First-principles data

r2SCAN+rVV10 gives a slab model of the orthorhombic Pca21 Hf0.5Zr0.5O2 (011) surface (free-standing, 8 cation layers) (polar axis c, Hf and Zr in alternate planes, at -1.5% biaxial strain, with 1 × (OH⁻ added on the positive face and H⁺ added on the negative face) per 36 Å² cell) (remark: not checked against measurements) a mean cation Bader charge in cation layer 7 (counted from the polarization's positive face) of 2.68 e and a mean cation Bader charge in cation layer 8 (counted from the polarization's positive face) of 2.62 e.